MgPd(110)/Ge(110)
functional: r²SCAN+rVV10
remark: this method failed a lab check: work of separation
work of interfacial separation: 2.18 J m-2

Ti(0001)/Bi2Ru2O7(100)
functional: r²SCAN+rVV10
work of interfacial separation: 6.44 J m-2
minimum interfacial distance: 1.83 Å
ΔΦ (Ti relative to Bi2Ru2O7): 0.451 eV

Zr3Al3C5(0001)/Cu(111), lattice match 2
functional: r²SCAN+rVV10
work of interfacial separation: 3.06 J m-2
minimum interfacial distance: 2.39 Å
ΔΦ (Zr3Al3C5 relative to Cu): -1.98 eV

Nb(110)/Mo2C(010)
functional: r²SCAN+rVV10
work of interfacial separation: 4.86 J m-2
minimum interfacial distance: 2.13 Å
ΔΦ (Nb relative to Mo2C): 0.344 eV

ScAlN2(010) [wurtzite (10-10)]/NdN(100) heterojunction
functional: r²SCAN+rVV10 with HSE06 band edges
remark: 4f levels left out
VBO (ScAlN2 − NdN): -1.67 eV
CBO (ScAlN2 − NdN): 2.05 eV

ilmenite-type CaSnO3(10-14)/SrTiO3(110)
functional: r²SCAN+rVV10
work of interfacial separation: 1.77 J m-2
minimum interfacial distance: 2.04 Å
interfacial dipole energy: 0.368 eV

NiAl(110) on a Ba3As2O8(01-12) substrate
functional: r²SCAN+rVV10 with HSE06 band edges
remark: this method failed a lab check: a barrier's change between two metals on one substrate
barrier height Φ_Bn: 1.46 eV
barrier height Φ_Bp: 4.81 eV

Zr2Ni(101)/cubic TaN(100)
functional: r²SCAN+rVV10
work of interfacial separation: 3.31 J m-2
minimum interfacial distance: 2.07 Å
ΔΦ (Zr2Ni relative to TaN): 0.660 eV

Pbam PbZrO3(100) on Fm-3m Rb2O(110)
functional: r²SCAN+rVV10 with HSE06 band edges
VBO (PbZrO3 − Rb2O): -1.39 eV
CBO (PbZrO3 − Rb2O): -0.607 eV

In0.1875Al0.125Ga0.6875As0.625P0.375/GaAs0.4375P0.5625 on GaAs(001)
functional: HSE06 + SOC
CBO (GaAs0.4375P0.5625 − In0.1875Al0.125Ga0.6875As0.625P0.375): 0.120 eV
VBO (In0.1875Al0.125Ga0.6875As0.625P0.375 − GaAs0.4375P0.5625): -0.0534 eV
computed bandgap of In0.1875Al0.125Ga0.6875As0.625P0.375: 1.64 eV
computed bandgap of GaAs0.4375P0.5625: 1.71 eV

Im-3m Nb(110) on C2/m Y2Si2O7(110)
functional: r²SCAN+rVV10
minimum interfacial distance: 2.14 Å
interfacial dipole energy: 1.72 eV

TlInS2(0001)/MoSe2(0001)
functional: r²SCAN+rVV10
work of interfacial separation: 0.213 J m-2
minimum interfacial distance: 3.52 Å
interfacial dipole energy: -0.105 eV